According to HSE06-D3(BJ)//r2SCAN+rVV10, the reaction O-H* + ZrCp(NMe2)3 → O-Zr(C5H5)(NMe2)2* + HNMe2 (ZrCp(NMe2)3 = (cyclopentadienyl)tris(dimethylamido)zirconium) at a full inhibitor layer of (dimethylamino)trimethylsilane (bound by SiMe3(NMe2) + H* → SiC3H9* + C2H7N; 2.5 per nm²), less one molecule per cell, on a-HfO2 (6.7 OH/nm²) (surface cell area 1.19 nm²) (remark: not checked against measurements; a higher saddle may lie on the way; an unconfirmed saddle; one patch of a glass that a learned potential made) has an apparent activation energy relative to the separated reactants of -0.67 eV and an activation energy from the adsorbed state of 0.64 eV. According to transition-state theory on r2SCAN+rVV10, the reaction Y(MeCp)3 → C18H20Y* + H* (by C-H scission, on the surface's metal atoms; Y(MeCp)3 = tris(methylcyclopentadienyl)yttrium) on pristine (100) surface of TiN (A = 1.16 nm², P = 10 Pa) (remark: this method missed its lab check on sticking probabilities; assumes that the H is carried off) has a log10 of the site-normalized net reaction rate in s⁻¹ at 150 °C, with competing channels neglected of 1.0, a log10 of the site-normalized net reaction rate in s⁻¹ at 250 °C, with competing channels neglected of 0.6, a log10 of the site-normalized net reaction rate in s⁻¹ at 350 °C, with competing channels neglected of 0.4 and a log10 of the site-normalized net reaction rate in s⁻¹ at 450 °C, with competing channels neglected of 0.2.